First-principles data

| formula | symmetry | system | functional | result |
|---|---|---|---|---|
| ordered ZnSe0.5S0.5 | Pmn21, No. 31 | - | PBEsol | lattice constant a 3.879 Å; lattice constant b 6.728 Å; lattice constant c 6.368 Å; density 4.831 g/cm³; mean distance to the nearest neighbour 2.349 Å; mean distance from Zn to its 4 nearest neighbours 2.382 Å |
| ordered AcOBr0.5Cl0.5 | P4mm, No. 99 | I at the Cl position (I_Cl), 1 in 4 | r2SCAN | lattice constant a 4.289 Å; lattice constant c 7.646 Å; mean distance from the doped site to its 18 nearest neighbours 3.765 Å; change in volume per atom 3.757 % |